DFT results

## Li5SbO5 [C2/m, No. 12], on the lattice of Li5BiO5
HSE06 results
average nearest-neighbor distance: 1.996 Å
average nearest-neighbor distance at the 6-coordinate Sb site: 2.014 Å

## C2As4O4Se3 [C2/c, No. 15]
r²SCANh results
calculated band gap E_g: 1.43 eV

## Rb2MgMnF6 [Fm-3m], spins ferromagnetic
PBEsol results
remark: doubtful
hole effective mass m_h* harmonically averaged over directions: 6.419 mₑ

## Pt3AgAu intermetallic [Cm, No. 8], R3m order
LDA results
calculated band gap E_g: 0.00 eV